First-principles data

At the HSE06 on r2SCAN geometries level, an In atom (neighbours O at 2.15, 2.18, 2.18, 2.26 and 2.30 Å; H at 1.89 Å; nearest metal Ga at 3.02 Å; 1.89 Å from the defect) at interstitial H (charge -1; as H on metal; nearest metals In at 1.9 Å, In at 1.9 Å, Ga at 2.8 Å, Ga at 2.8 Å and Zn at 3.2 Å) in InGaZnO4 in the amorphous phase (remark: such values missed their lab check, which had only other elements; a learned potential made the glass; usually not the lowest form at this charge; includes a lasting rearrangement of the glass) shows a ¹¹⁵In C_Q of 118 MHz and an electric-field-gradient (EFG) asymmetry η of 0.10.

According to transition-state theory on HSE06-D3(BJ)//r2SCAN+rVV10, the reaction O-H* + SiH(NMe2)3 → O-Si(NMe2)3* + H2 (SiH(NMe2)3 = tris(dimethylamino)silane) on methylated amorphous SiO2 with 2.8 Si-CH3/nm² and 1.4 OH/nm² (model of SiOCH) (at a gas pressure of 10 Pa, in a 1.45 nm² simulation cell) (remark: r2SCAN+rVV10 missed its lab check on sticking probabilities; one patch of a glass that a learned potential made; the slab may have a lower form; with estimated vibrations) has a common logarithm of the net per-site reaction rate in s⁻¹ at 150 °C, competition from other reactions ignored of -14.8, a common logarithm of the net per-site reaction rate in s⁻¹ at 250 °C, competition from other reactions ignored of -12.6, a common logarithm of the net per-site reaction rate in s⁻¹ at 350 °C, competition from other reactions ignored of -11.1 and a common logarithm of the net per-site reaction rate in s⁻¹ at 450 °C, competition from other reactions ignored of -10.0.